Simulation summary

formula; case; method; remark; defect formation enthalpy ΔH_f [eV]
AsSbSTe2; neutral S_As center in a sheet, supercell of 35 atoms at an in-plane biaxial strain of +1.5%, chemical potentials of the pure elements; PBE+D3(BJ); doubtful: it includes the strain energy of another functional's geometry; 1.02